Simulation summary

A (100) slab of monoclinic Ag5Pd2La4 (P2/m) (22.1 Å film) was studied in r²SCAN+SOC, where its computed band gap equals 0.00 eV.
A (110) slab of tetragonal Pt2Ta (I4/mmm) (7.2 Å film) was studied in hybrid DFT (HSE06), where its computed band gap equals 0.00 eV.
monoclinic MoWSTeSe2 (Cm) was studied in rev-vdW-DF2, where its computed band gap equals 0.80 eV.
A (110) slab of tetragonal Zn4AgSr5 (P4/mmm) (8.1 Å film) was studied in hybrid DFT (HSE06), where its computed band gap equals 0.00 eV.
triclinic MoLuO4Cl (P-1) was studied in HISS+SOC, where its computed band gap equals 4.81 eV.
Within DFT (LDA), a (11-20) slab of trigonal Al3GaAs2Sb2 (P3m1) (4.2 Å film) is found to have a computed band gap of 1.65 eV.
Within DFT-PBEsol, the (010) surface of HfZr2TiO8 (Imm2) (10.1 Å film) (remark: doubtful: a label or description may not fit the structure that was computed) is found to have a computed band gap of 2.23 eV.
The (010) surface of Ag2Al (Cm) (4.4 Å film) was studied in DFT (LDA), where its computed band gap equals 0.00 eV.
Within hybrid DFT (HSE06), orthorhombic GaCd2NO2 (Cmc21) is found to have a computed band gap of 1.45 eV.
tetragonal AgSbF4 (P4/mmm) was studied in hybrid DFT (HSE06), where its computed band gap equals 3.09 eV.
A (10-10) slab of hexagonal In3Cu2Au3Pd (P-62m) (6.6 Å film) was studied in hybrid DFT (HSE06), where its computed band gap equals 0.00 eV.
Within r²SCAN+rVV10, 1T-TiS2 (remark: doubtful: the gap is so narrow that the bands may be crossed or inverted) is found to have a computed band gap of 0.10 eV. In the lab, it shows a band gap of 0.17 eV (1T).
Within hybrid DFT (HSE06), a (010) slab of monoclinic Ag5Au6Ge (C2/m) (8.6 Å film) is found to have a computed band gap of 0.00 eV.
Within DFT (r2SCAN), monoclinic SnGeSe3 (P21/c) is found to have a computed band gap of 1.05 eV.
Within PBEsol+DMFT, FeB (P-6m2) is found to have a computed band gap of 0.00 eV. Experiment gives FeB (Pnma) a band gap of 0 eV (a metal, no gap).
Within WC, orthorhombic Au3Sc (Pmmn) is found to have a computed band gap of 0.00 eV.